Simulation summary

ZnO was studied in PBE+U, where its lowest optical phonon at the zone centre (negative if imaginary) equals 91.67 cm⁻¹.